Computed values

Within CCSD(T)//ωB97X-D3(BJ), the gas-phase dissociative electron attachment e⁻ + SiMe3I → SiMe3 + I⁻ (remark: not checked against measurements) is found to have a thermodynamic energy threshold E_thr at 0 K of 0.53 eV.